Simulation summary

We ran r2SCAN+U and HSE06 on Fe6OF11 (Cm) and found that its elastic constant (C46) is 11.9 GPa. We ran r2SCAN+rVV10 and r2SCAN on BGSe (BaGa4Se7) (Pc) and found that its elastic constant (C44) is 7.9 GPa, its elastic constant (C55) is 21.5 GPa, its elastic constant (C66) is 18.7 GPa, its elastic constant (C15) is 0.1 GPa, its elastic constant (C25) is 0.5 GPa and its elastic constant (C35) is -0.1 GPa.